rhombohedral PaHo3K3S8 in R-3m, rhombohedral
functional: r²SCAN+rVV10 shifted to the HSE06 gap
remark: 4f levels left out
calculated absorption onset relative to the band gap: 0.17 eV
direct absorption edge (α = 10 μm⁻¹): 4.65 eV
direct absorption coefficient at 589 nm: 1.9 per μm
maximum theoretical PV efficiency for a 0.5-micrometer-thick absorber (direct absorption only): 15.7 %

BaCr2PaO8 in P-1
functional: r²SCAN+U shifted to the HSE06 gap
calculated absorption onset relative to the band gap: 0.06 eV
direct absorption edge (α = 10 μm⁻¹): 2.38 eV
direct absorption coefficient at 589 nm: 0.00 per μm
maximum theoretical PV efficiency for a 0.5-micrometer-thick absorber (direct absorption only): 14.4 %